## gallium(III) arsenide (GaAs), P interstitial (P_i), q = +1
DFT-PBEsol results
remark: from a small supercell, whose images affect the defect strongly
d(P–Ga) to the closest Ga atom: 2.26 angstrom
k_stretch(P–Ga) for the nearest Ga: 10.8 eV/Å²
P-As bond length (2 nearest As atoms): 2.34 angstrom
longitudinal force constant Φ_L(P–As) for the 2 As atoms nearest to P: 7.4 eV/Å²
d(P–Ga) for the 2nd–3rd nearest Ga atoms: 2.94 angstrom
k_stretch(P–Ga) for the 2nd–3rd closest Ga atoms to P: 1.1 eV/Å²